Calculated properties

r2SCAN+rVV10 run on C22H24N2NiO8 (P-1) finished: number of 2p electrons per carbon atom in filled states = 2.7, centroid of the occupied C 2p PDOS (E_VBM = 0) = -5.21 eV, number of 2p electrons per oxygen atom in filled states = 4.9, centroid of the occupied O 2p PDOS (E_VBM = 0) = -4.15 eV
DFT (r2SCAN) run on La₂Pt₄Ga₃Bi (P-4m2) finished: number of 4s electrons per gallium atom in filled states = 1.2, occupied Ga 4s band center relative to the Fermi level = -6.80 eV, number of 4p electrons per gallium atom in filled states = 2.1, occupied Ga 4p band center relative to the Fermi level = -3.35 eV, number of 6s electrons per bismuth atom in filled states = 1.6, occupied Bi 6s band center relative to the Fermi level = -11.60 eV
DFT (r2SCAN) run on LaYMg₂Ag₄ (R-3m) finished: number of 5d electrons per lanthanum atom in filled states = 2.6, occupied La 5d band center relative to the Fermi level = -1.71 eV, number of 4f electrons per lanthanum atom in filled states = 0.1, occupied La 4f band center relative to the Fermi level = -2.03 eV, number of 4d electrons per yttrium atom in filled states = 2.5, occupied Y 4d band center relative to the Fermi level = -1.95 eV
DFT (r2SCAN) run on Hf₂Pd₄Cu₃ (C2/m) finished: number of 5d electrons per hafnium atom in filled states = 3.0, occupied Hf 5d band center relative to the Fermi level = -2.98 eV, number of 4d electrons per palladium atom in filled states = 9.3, occupied Pd 4d band center relative to the Fermi level = -3.53 eV, number of 3d electrons per copper atom in filled states = 9.7, occupied Cu 3d band center relative to the Fermi level = -2.94 eV
r2SCAN+rVV10 run on Y₂Br₂Cl (C2/m) finished: number of 4d electrons per yttrium atom in filled states = 1.8, centroid of the occupied Y 4d PDOS (E_VBM = 0) = -2.43 eV, number of 4p electrons per bromine atom in filled states = 5.3, centroid of the occupied Br 4p PDOS (E_VBM = 0) = -4.79 eV, number of 3p electrons per chlorine atom in filled states = 5.4, centroid of the occupied Cl 3p PDOS (E_VBM = 0) = -6.14 eV
DFT (r2SCAN) run on MnFeZn₆ (P4/mmm) finished: number of 3d electrons per manganese atom in filled states = 5.9, occupied Mn 3d band center relative to the Fermi level = -2.73 eV, number of 3d electrons per iron atom in filled states = 7.0, occupied Fe 3d band center relative to the Fermi level = -2.37 eV, number of 3d electrons per zinc atom in filled states = 10, occupied Zn 3d band center relative to the Fermi level = -7.67 eV
DFT (r2SCAN) run on Y6GaSe3S2 (C2/m) finished: number of 4d electrons per yttrium atom in filled states = 2.1, number of 4s electrons per gallium atom in filled states = 1.2, occupied Ga 4s band center relative to the Fermi level = -6.41 eV, number of 4p electrons per gallium atom in filled states = 2.6, occupied Ga 4p band center relative to the Fermi level = -1.47 eV, number of 4p electrons per selenium atom in filled states = 4.6
DFT (r2SCAN) run on Mg₄In₇Al (P-3m1) finished: number of 5s electrons per indium atom in filled states = 1.4, occupied In 5s band center relative to the Fermi level = -5.08 eV, number of 5p electrons per indium atom in filled states = 2.3, occupied In 5p band center relative to the Fermi level = -3.26 eV, number of 3p electrons per aluminum atom in filled states = 1.8, occupied Al 3p band center relative to the Fermi level = -4.02 eV
r2SCAN+rVV10 run on Tl₃TbEr₂Se₆ (C2/m) finished: number of 6s electrons per thallium atom in filled states = 1.9, centroid of the occupied Tl 6s PDOS (E_VBM = 0) = -5.02 eV, number of 6p electrons per thallium atom in filled states = 0.9, number of 5d electrons per terbium atom in filled states = 1.8, number of 5d electrons per erbium atom in filled states = 1.8, number of 4p electrons per selenium atom in filled states = 4.6
DFT (r2SCAN) run on MgNiAl₄ (Cmcm) finished: number of 3d electrons per nickel atom in filled states = 9.0, occupied Ni 3d band center relative to the Fermi level = -2.55 eV, number of 3p electrons per aluminum atom in filled states = 2.4, occupied Al 3p band center relative to the Fermi level = -3.77 eV
r2SCAN+rVV10 run on Rb₃U₃ZrS₈ (R-3m) finished: number of 4p electrons per rubidium atom in filled states = 6.0, occupied Rb 4p band center relative to the Fermi level = -12.44 eV, number of 6d electrons per uranium atom in filled states = 2.2, number of 5f electrons per uranium atom in filled states = 3.0, occupied U 5f band center relative to the Fermi level = -0.94 eV, number of 4d electrons per zirconium atom in filled states = 2.6
r2SCAN+U+rVV10 run on Tl₂CuHgBr₆ (C2/m) finished: number of 6s electrons per thallium atom in filled states = 2.0, centroid of the occupied Tl 6s PDOS (E_VBM = 0) = -3.44 eV, number of 6p electrons per thallium atom in filled states = 0.8, number of 3d electrons per copper atom in filled states = 9.5, centroid of the occupied Cu 3d PDOS (E_VBM = 0) = -3.43 eV, number of 5d electrons per mercury atom in filled states = 9.9
r2SCAN+rVV10 run on SrCa2N (R-3m) finished: number of 2p electrons per nitrogen atom in filled states = 4.9, occupied N 2p band center relative to the Fermi level = -2.02 eV
DFT (r2SCAN) run on NiPd3As8 (R-3) finished: number of 4p electrons per arsenic atom in filled states = 3.4, occupied As 4p band center relative to the Fermi level = -3.42 eV
DFT (r2SCAN) run on AcAl₂AmO₆ (P4₂/ncm) finished: number of 6d electrons per americium atom in filled states = 1.0, centroid of the occupied Am 6d PDOS (E_VBM = 0) = -4.33 eV, number of 5f electrons per americium atom in filled states = 6.3, centroid of the occupied Am 5f PDOS (E_VBM = 0) = -1.09 eV, number of 2p electrons per oxygen atom in filled states = 4.9, centroid of the occupied O 2p PDOS (E_VBM = 0) = -3.85 eV
DFT (r2SCAN) run on PaVSiO₆ (P312) finished: number of 6d electrons per protactinium atom in filled states = 1.5, centroid of the occupied Pa 6d PDOS (E_VBM = 0) = -5.82 eV, number of 5f electrons per protactinium atom in filled states = 1.4, centroid of the occupied Pa 5f PDOS (E_VBM = 0) = -4.22 eV, number of 3d electrons per vanadium atom in filled states = 3.1, centroid of the occupied V 3d PDOS (E_VBM = 0) = -2.49 eV